crystal, functional, remark, thermochemical threshold E_th(0 K) [eV]
the gas-phase dissociative ionization e⁻ + AlCl(SMe) → AlCl + SMe⁺ (rearranged) + 2 e⁻, PBE0-D3(BJ)//ωB97X-D3(BJ), not checked against measurements, 9.90
gas-phase dissociative electron attachment e⁻ + GaMe2(OAc) → GaMe2⁻ + OAc, CCSD(T)//ωB97X-D3(BJ), not checked against measurements, 4.12